Within PET-OMat-S (machine-learned potential), ZnScSe₂ (space group P4/mmm, #123) is found to have a bulk elastic modulus of 67 GPa. Within MACE-MPA-0 (machine-learned potential), Sc₂HfAg (space group P4/mmm, #123) is found to have a bulk elastic modulus of 74 GPa. ScTiZr6Cu4 (space group I4mm) was studied in DFT (PBEsol), where its bulk elastic modulus equals 114 GPa. Ba₆S₅ (space group C2/m, #12) was studied in DFT (PBEsol), where its bulk elastic modulus equals 36 GPa. CGeSi₃ (space group R3m, #160) was studied in PET-OMat-S (machine-learned potential), where its bulk elastic modulus equals 98 GPa. AlIn3GeO8 (space group Cm) was studied in MACE-MPA-0+D3(BJ) (machine-learned potential), where its bulk elastic modulus equals 105 GPa. Lu₂N (space group R3̄m, #166) was studied in DFT (PBEsol), where its bulk elastic modulus equals 99 GPa. AlLa₂ (space group P4/mmm, #123) was studied in MACE-MPA-0 (machine-learned potential), where its bulk elastic modulus equals 41 GPa. GdTeSe₂O (space group P4/nmm, #129) was studied in SevenNet-l3i5 (machine-learned potential), where its bulk elastic modulus equals 59 GPa. Y₂Ti₃MnAl₄C₂ (space group Fmmm, #69) was studied in MACE-MPA-0 (machine-learned potential) (remark: not the ground state), where its bulk elastic modulus equals 115 GPa. Within DFT (PBEsol), Ba₃Mg₃AsN₂H₃ (space group R3, #146) is found to have a bulk elastic modulus of 44 GPa. Within DFT (PBEsol), HfPbGe₂O₈ (space group Pmmm, #47) is found to have a bulk elastic modulus of 201 GPa. Within PET-OMAD-S (machine-learned potential), Sr₂Cu₂In (space group Immm, #71) is found to have a bulk elastic modulus of 41 GPa. K₂SrSnTe₄ (space group I4̄2m, #121) was studied in PET-MAD-S 1.6 (machine-learned potential), where its bulk elastic modulus equals 17 GPa. iron(III) selenide (space group R3̄c, #167) was studied in DFT (PBEsol), where its bulk elastic modulus equals 134 GPa. Within PET-MAD-S 1.6 (machine-learned potential), Mg2Y2CuAu3 (space group I4mm) is found to have a bulk elastic modulus of 75 GPa. Nb₃MoV₈ (space group P4̄m2, #115) was studied in PET-OMat-S (machine-learned potential), where its bulk elastic modulus equals 181 GPa. Sr6S5Te (space group C2/m) was studied in PET-OMAD-S (machine-learned potential), where its bulk elastic modulus equals 49 GPa. BaSbAuTe₃ (space group P2₁/m, #11) was studied in DFT (PBEsol), where its bulk elastic modulus equals 33 GPa. LaIrPoO6 (space group P312) was studied in DFT (PBEsol), where its bulk elastic modulus equals 130 GPa. Pd₅Ni (space group P4/mmm, #123) was studied in BEEF-vdW, where its bulk elastic modulus equals 147 GPa. Within DFT (PBEsol), NaBaZr2O6 (space group P4/mmm) is found to have a bulk elastic modulus of 151 GPa. Zr3TeSe2 (space group R32) was studied in hybrid DFT (HSE06), where its bulk elastic modulus equals 120 GPa. Al4GeSnO10 (space group Amm2) was studied in SevenNet-0+D3(BJ) (machine-learned potential), where its bulk elastic modulus equals 181 GPa.